According to PBEsol, Mo5N8 in #63 has a heat of formation of -0.3 eV atom⁻¹. At the r2SCAN level, MgPoF6 in #148 shows a heat of formation of -2.9 eV atom⁻¹. According to r2SCAN, Sn3Ta5O15 in #7 has a heat of formation of -2.6 eV atom⁻¹. According to r²SCAN+rVV10, HoSbO4 in #2 has a heat of formation of -2.7 eV atom⁻¹.